DFT results

r2SCAN+rVV10 predicts that acetone adsorbed on hydroxylated monoclinic HfO2(-111), with 2.3 terminal OH and 2.3 bridging OH per nm² (coverage 0.76 per nm², intact) (remark: a bond of the surface opens) has a surface preparation energy (distortion to the adsorption geometry) of 1.54 eV, an adsorbate distortion energy of 1.68 eV, an interaction energy of the deformed adsorbate and surface of -4.56 eV and an Ec^nl contribution to E_ads of -0.35 eV. HISS gives S substituting for O (S_O) in α-quartz silicon dioxide [P3221] (total magnetic moment 1 μB for q = +1 and 0 μB for q = 0) (remark: such values missed their lab check) a Franck–Condon energy EFC in final charge state +1, from the ground-state geometry of initial charge state 0 of 1.12 eV, an electron–phonon coupling strength (Huang–Rhys factor) in charge state +1, from the geometry of charge state 0 of 21, a 1D effective phonon energy ħΩ, charge +1, +1/0 CCD of 44 meV, a Franck–Condon energy EFC in final charge state 0, from the ground-state geometry of initial charge state +1 of 1.17 eV, an electron–phonon coupling strength (Huang–Rhys factor) in charge state 0, from the geometry of charge state +1 of 20 and a 1D effective phonon energy ħΩ, charge 0, +1/0 CCD of 49 meV. LAK on r2SCAN geometries predicts that a Zn atom (bonded to 5 O; to 4 O without the defect; 3.79 Å from the defect) at an O vacancy (charge +2; the missing O was bonded to 1 In, 2 Ga and 1 Zn; nearest metals Ga at 1.9 Å, Ga at 2.0 Å, Zn at 2.1 Å, In at 2.5 Å and Zn at 3.7 Å) in low-density amorphous InGaZnO4 (5.24 g/cm³) (remark: such values missed their lab check; a learned potential made the glass; includes a lasting rearrangement of the glass) has a zinc-67 quadrupolar coupling C_Q of -27.8 MHz. DFT (r2SCAN) gives a Zn atom (bonded to 3 O and 1 H; to 4 O without the defect; 1.78 Å from the defect) at an O vacancy holding two H (charge +2; as one H on metal and a hydroxyl; the missing O was bonded to 1 Ga and 3 Zn; nearest metals Ga at 1.7 Å, Zn at 2.0 Å, Zn at 2.1 Å, Zn at 2.4 Å and Ga at 3.3 Å) in amorphous oxide with a metal composition of In:Ga:Zn = 1:3:6 (remark: such values missed their lab check; a learned potential made the glass; includes a lasting rearrangement of the glass; the sign means little, as η is near 1) a zinc-67 quadrupolar coupling C_Q of 28.4 MHz and a quadrupolar asymmetry of 0.95. HSE06 on r2SCAN geometries predicts that an O atom (neighbours Ga at 1.86 Å (which has 5 O), Ga at 2.05 Å (5 O), In at 2.13 Å (5 O); 1.92 Å from the defect) at an O vacancy (charge +2; the missing O was bonded to 3 Ga; nearest metals Ga at 1.8 Å, Ga at 2.1 Å, Ga at 2.3 Å, In at 2.8 Å and Ga at 3.3 Å) in amorphous oxide with a metal composition of In:Ga:Zn = 1:4:1 (remark: such values missed their lab check; a learned potential made the glass; includes a lasting rearrangement of the glass) has a nuclear quadrupole coupling constant C_Q of ¹⁷O of 4.82 MHz and a quadrupolar asymmetry of 0.65. DFT (r2SCAN) gives an O atom (bonded to 2 In and 1 Ga; 2.89 Å from the defect) at an O vacancy (charge 0; the missing O was bonded to 2 In and 1 Ga; nearest metals In at 1.8 Å, In at 2.3 Å, Ga at 3.0 Å, Ga at 3.1 Å and Ga at 3.3 Å) in amorphous In-Ga mixed oxide with a molar In-to-Ga ratio of 1:1 (remark: such values missed their lab check; a learned potential made the glass) a nuclear quadrupole coupling constant C_Q of ¹⁷O of 5.87 MHz and a quadrupolar asymmetry of 0.07. r2SCAN with HSE06 band edges gives S substituting for O (S_O) in macedonite (lead titanium oxide) (Wyckoff 1b site, 1-fold coordinated by Ti, mean neighbour distance 1.76 Å) (remark: an unsure finite-size correction) a ZPL of the conduction-band-to-defect transition (initial charge state +6) of 2.30 eV, a relaxation energy for electron capture in charge state +6 of 0.71 eV, an average vibrational quantum for electron capture by a centre of charge +6 of 57 meV, a classical nonradiative multiphonon (NMP) barrier for electron capture in charge state +6 of 0.89 eV and a spectral width of the emission at T = 300 K (e⁻ capture, initial q = +6) of 0.53 eV. r2SCAN+rVV10 predicts that TiO2 (rutile phase, 8-f.u. supercell, 1 Ti replaced with Si) ((110) film coherently strained to RuO2, space group P1) (remark: not checked against measurements; for one orientation of the dopants) has a proportion of the valence band edge derived from oxygen states of 1, a normalised weight w_Ti at the conduction band edge of 0.93 and a normalised weight w_O at the conduction band edge of 0.06. DFT (r2SCAN) gives 3:1:2 amorphous In-Sn-Zn oxide (In:Sn:Zn atomic ratio) (remark: a learned potential made the glass; not checked against measurements) an average Bader charge of In of 1.94 e, an average Bader charge of Sn of 2.52 e, an average Bader charge of Zn of 1.31 e and an average Bader charge of O of -1.29 e. r2SCAN+rVV10//rev-vdW-DF2 predicts that adsorbed CCHCHCCHCC on Mo(110) (remark: the same calculation in rev-vdW-DF2 missed its lab check) has an energy of formation from CH4(g) and H2(g) of 6.48 eV. transition-state theory on r2SCAN+rVV10 (no better than guessing on published processes) predicts that the initial uptake of MoF6 with no inhibitor on clean Co(0001) vs. a-Si3N4 bearing 4.3 NH2/nm² and 4.3 NH/nm² (precursor partial pressure 10 Pa) (remark: this method missed its lab check on sticking probabilities; first steps on ideal surfaces, not a film's selectivity; one patch of a glass that a learned potential made; the slab has a lower form; this approach missed its lab check on selectivity; uptake on Co(0001) may be too high) has a log10 of the uptake rate ratio of Co(0001) to Si3N4 at 250 °C of 0.2 and a log10 of the uptake rate ratio of Co(0001) to Si3N4 at 400 °C of 0.8. vdW-DF2 predicts that the SiCl2 adsorption complex on clean W(110) (undissociated, 0.88 molecules/nm²) (remark: the same calculation in r2SCAN+rVV10 missed its lab check; at best metastable, as a reacted form is lower in r2SCAN+rVV10) has a ΔE_ads (negative means binding) of -2.01 eV. r2SCAN on r2SCAN+rVV10 geometries predicts that a Nb atom (bonded to 5 Cl, and to 3 Ru of the surface) of intact adsorbed NbCl5 on bare Ru(0001) slab (adsorption density 0.99 nm⁻²) has a ground-state Bader charge of Nb of 1.86 e, a Nb Bader charge (core-hole state, incl. hole charge) of 1.42 e and a Bader electron gain ΔN of the adsorbate in response to core ionization (overestimates the transferred charge) of 1.25. r2SCAN+rVV10 predicts that MoO2Cl2 on clean monoclinic ZrO2(-111) (undissociated, 0.75 molecules/nm²) (remark: not checked against measurements; at best metastable, as a reacted form is lower in r2SCAN+rVV10) has a ΔE_ads (negative means binding) of -2.96 eV. rev-vdW-DF2 gives the reaction CHC(CH)N* → CHCCH* + N* on Si-terminated CoSi2(111) precovered with 16.1 Si per nm² (1.12 nm² cell) a TS C···N distance (bond cleavage) of 1.89 Å, a magnitude of the imaginary frequency at the transition state in the rigid-slab approximation of 608 cm⁻¹, a q_ads(TS), net Bader charge of -3.27 e and a ΔE_ZPE‡ for the forward reaction of -0.07 eV. harmonic transition-state theory on rev-vdW-DF2 predicts that the surface reaction CH3N_ads → CH3_ads + N_ads on IrAl(110), Al/Ir termination (remark: this method missed its lab check on barriers) has a log10 of the forward rate constant in s⁻¹ at 200 °C of -6.5, a log10 of the forward rate constant in s⁻¹ at 300 °C of -3.0, a log10 of the forward rate constant in s⁻¹ at 400 °C of -0.6 and a common logarithm of the rate constant of the back reaction in s⁻¹ per site, at 300 °C and unit coverages of 0.5.